DFT results

crystal	space group	system	method	remark	result
sulvanite-type Cu3VTe4	P-43m	-	HSE06, with r2SCAN's spin-orbit correction	-	calculated photodiode Eg 1.01 eV
AlTi2O5	C2/m	-	r²SCAN	the magnetic order is undecided	largest atom-resolved magnetic moment 0.37 μB; magnetisation μ0M 0.13 T; absolute spin polarisation at the Fermi level 100 %; energy change from FM to the most stable non-FM ordering 4 meV per magnetic atom
(110)-oriented Al4FeSi surface	I4/mcm	no spin	r²SCAN	-	surface energy γ 1.33 J m-2
Mn3Fe20B6	Fm-3m	-	r²SCAN	-	largest atom-resolved magnetic moment 3.84 μB; magnetisation μ0M 1.63 T; absolute spin polarisation at the Fermi level 21 %; energy change from FM to the most stable non-FM ordering -18 meV per magnetic atom
Mn2TmO6	P-31m	-	r2SCAN, from the optical spectrum	-	Drude plasma frequency 1.29 eV
CdPdLa	P-62m	-	r²SCAN	-	net magnetic moment μ 0.00 μ_B/atom
(013)-oriented Ba3TeO4Br2 surface	Amm2	-	r²SCAN	-	surface energy γ 0.43 J m-2
RhFeLa2Si2	P-4m2	-	r²SCAN	-	atomic volume 21.0 Å³ per atom